Crystal  Symmetry  Case  Theory  Result
MnCo3B2  Fmm2  (110) surface, 7.2 Å film  HSE03  DOS near EF (about ±0.2 eV) 0.138 states/eV per atom; DOS spin polarization near EF 43.95 %; maximum local spin moment 3.831 μB
(110) pyrite-type RhO2 surface  -  slab thickness = 10.2 Å  DFT-HSE06  DOS near EF (about ±0.2 eV) 0.514 states/eV per atom
(11-20) hexagonal Sc3Zr surface  #187  slab thickness = 9.8 Å  DFT-HSE06  DOS near EF (about ±0.2 eV) 1.063 states/eV per atom
(11-20) rhombohedral Ca2NiCu surface  #160  slab thickness = 4.0 Å  mBEEF  DOS near EF (about ±0.2 eV) 0.702 states/eV per atom
(10-10) hexagonal YbZnPb surface  #186  slab thickness = 16.3 Å  GAM  DOS near EF (about ±0.2 eV) 0.469 states/eV per atom
NbV4Mn5  P4/mmm  -  HSEsol  DOS near EF (about ±0.2 eV) 0.186 states/eV per atom
Pd4Te  Fdd2  -  TM  DOS near EF (about ±0.2 eV) 0.669 states/eV per atom
Sc6PtSe2  P-62m  (10-10) surface, 6.5 Å film  r2SCAN+SOC  DOS near EF (about ±0.2 eV) 1.204 states/eV per atom